DFT results

Calculations on Tl6SeI4 [P4/mnc] with r²SCAN+rVV10 yield a calculated density of 7.46 g/cm3, an energy above the convex hull of competing phases of -8 meV per atom and a cohesive energy of 2.71 eV atom⁻¹. Experimentally, it has a density of 7.4 g/cm³ (tetragonal).
Calculations on NaBaCdAs2 [Pmmm] with HSE06 yield a volume per atom of 26.8 A^3/atom.